Computed values

Compound	Space group	System	Functional	Remark	Result
Hf4N5Zr	I4/m	+0.8% biaxial strain in the (001) plane	PET-OMAD-S (machine-learned potential)	-	energy relative to the unstrained cell 2.883 meV/atom; mean in-plane stress, positive in tension 4.950 GPa
InN4Sc3	R-3m	+0.75% uniaxial strain along [1-100]	WC	-	energy relative to the unstrained cell 0.730 meV/atom; uniaxial stress, positive in tension 2.668 GPa
rock-salt ZnO	Fm-3m	-1.6% biaxial strain in the (001) plane	PBE+D3(BJ)	-	energy relative to the unstrained cell 3.772 meV/atom; mean in-plane stress, positive in tension -3.937 GPa
BrClCs2I4Sn	I4mm	+3% biaxial strain in the (001) plane, other dimensions held	DFT (r2SCAN)	-	energy relative to the unstrained cell 4.323 meV/atom; mean in-plane stress, positive in tension 0.546 GPa
Cu2ZnSnSe4	I-42m	-1% uniaxial strain along [001]	PET-OMat-S (machine-learned potential)	-	energy relative to the unstrained cell 0.293 meV/atom; uniaxial stress, positive in tension -0.389 GPa
D019 GaTi3	P6_3/mmc	+0.75% biaxial strain in the (0001) plane	DFT-PBEsol	-	energy relative to the unstrained cell 1.406 meV/atom; mean in-plane stress, positive in tension 1.858 GPa
MoS2Se2W	Cm	+1.6% uniaxial strain along [010], other dimensions held	PET-MAD-S 1.6+D3(BJ) (machine-learned potential)	-	energy relative to the unstrained cell 3.000 meV/atom; uniaxial stress, positive in tension 3.162 GPa
19H-CSi	-	+2% biaxial strain in the (10-10) plane	Vashishta (force field)	-	energy relative to the unstrained cell 11.05 meV/atom; mean in-plane stress, positive in tension 8.200 GPa
AlLu2O6Sc	R-3	+1.5% shear strain between [1-100] and [0001]	DFT-PBEsol	-	energy relative to the unstrained cell 0.503 meV/atom; shear stress 0.940 GPa
GeLi4O10SiTi2	P-4m2	+3.6% biaxial strain in the (001) plane	PET-MAD-S 1.6 (machine-learned potential)	-	energy relative to the unstrained cell 15.07 meV/atom; mean in-plane stress, positive in tension 6.247 GPa
Li4Mg2SiSn	Cmm2	-1% uniaxial strain along [001]	DFT-PBEsol	-	energy relative to the unstrained cell 0.283 meV/atom; uniaxial stress, positive in tension -0.443 GPa
CuNaSe	P4/nmm	+2% uniaxial strain along [110]	DFT (LDA)	-	energy relative to the unstrained cell 0.787 meV/atom; uniaxial stress, positive in tension 0.843 GPa
SeZn	-	-1% uniaxial strain along [111]	Stillinger-Weber (force field)	-	energy relative to the unstrained cell 0.548 meV/atom; uniaxial stress, positive in tension -0.764 GPa
β-AlNi	-	+3.6% uniaxial strain along [001]	DFT-PBE	doubtful	energy relative to the unstrained cell 5.155 meV/atom
Na3AgS2	Ibam	+1% biaxial strain in the (001) plane, other dimensions held	RPBE	-	energy relative to the unstrained cell 1.000 meV/atom; mean in-plane stress, positive in tension 0.592 GPa
cubic O3SrTi	Pm-3m	+1.5% biaxial strain in the (001) plane	rigid-ion Morse (force field)	-	energy relative to the unstrained cell 4.143 meV/atom; mean in-plane stress, positive in tension 3.579 GPa
InNi2O6Sb	R3	-2% biaxial strain in the (0001) plane	PET-OMat-S+D3(BJ) (machine-learned potential)	-	energy relative to the unstrained cell 8.722 meV/atom; mean in-plane stress, positive in tension -6.389 GPa
M'-O4TaY	P2/c	+2% biaxial strain in the (100) plane	PET-MAD-S 1.6 (machine-learned potential)	-	energy relative to the unstrained cell 7.795 meV/atom; mean in-plane stress, positive in tension 4.956 GPa
AlLaO3	I4/mcm	+3% shear strain between [110] and [001]	MACE-MPA-0 (machine-learned potential)	-	energy relative to the unstrained cell 2.434 meV/atom; shear stress 3.650 GPa
Ge2STe	Cm	-4.5% uniaxial strain along [010]	DFT-PBEsol	-	energy relative to the unstrained cell 12.48 meV/atom; uniaxial stress, positive in tension -3.790 GPa
HfSe6TaZr	-	2D form, +1.5% biaxial strain in its plane	PET-MAD-S 1.6 (machine-learned potential)	-	energy relative to the unstrained cell 4.858 meV/atom; mean in-plane stress, positive in tension 1.267 N/m
AgIn4Ni6Pd	Pmm2	+2.25% biaxial strain in the (001) plane	PET-OMAD-S (machine-learned potential)	-	energy relative to the unstrained cell 9.136 meV/atom; mean in-plane stress, positive in tension 3.923 GPa
La2Lu2O9Y2	P3m1	-1.2% uniaxial strain along [0001]	DFT (r2SCAN)	-	energy relative to the unstrained cell 0.715 meV/atom; uniaxial stress, positive in tension -1.357 GPa
monoclinic Ag2CO3	-	-1.6% uniaxial strain along [010]	WC	-	energy relative to the unstrained cell 0.963 meV/atom; uniaxial stress, positive in tension -1.570 GPa
N8Si5Zr	I-4	+0.8% uniaxial strain along [100]	PET-OMAD-S (machine-learned potential)	-	energy relative to the unstrained cell -0.100 meV/atom; uniaxial stress, positive in tension -0.041 GPa
HfO6Si2	C222	+1.2% shear strain between [100] and [001]	DFT-PBEsol	-	energy relative to the unstrained cell 0.118 meV/atom; shear stress 0.175 GPa
CoNiSi2	Pmc2_1	+3% biaxial strain in the (010) plane, other dimensions held	DFT-PBE	doubtful	energy relative to the unstrained cell 25.94 meV/atom
Cd2SSe	R3m	+1.5% biaxial strain in the (0001) plane, other dimensions held	SevenNet-l3i5 (machine-learned potential)	-	energy relative to the unstrained cell 4.286 meV/atom; mean in-plane stress, positive in tension 1.586 GPa
Ba3Cs2Sr3	R3m	+1% uniaxial strain along [0001]	PET-OMat-S (machine-learned potential)	-	energy relative to the unstrained cell 0.347 meV/atom; uniaxial stress, positive in tension 0.164 GPa
Mg2N4SiSn	I-4	+1.5% uniaxial strain along [100]	DFT (LDA)	-	energy relative to the unstrained cell 1.077 meV/atom; uniaxial stress, positive in tension 2.157 GPa
Sn2GeSi	R3m	+3.6% biaxial strain in the (0001) plane	DFT-PBEsol	-	energy relative to the unstrained cell 26.24 meV/atom; mean in-plane stress, positive in tension 3.722 GPa
CdHgSSe	R3m	-4.5% biaxial strain in the (0001) plane	Stillinger-Weber (force field)	-	energy relative to the unstrained cell 40.80 meV/atom; mean in-plane stress, positive in tension -5.668 GPa